DFT results

We ran r2SCAN + dilute-defect thermodynamics on an added Ti atom in tetragonal Al₃Ti (titanium trialuminide) [I4/mmm, #139] (on the Al sublattice, displacing the host Al, D0_22 type) (remark: not checked against measurements; a host atom left its site as it relaxed; may not be converged with the cell's size) and found that its effective E_f of the defect in stoichiometric material at low T is 4.21 eV.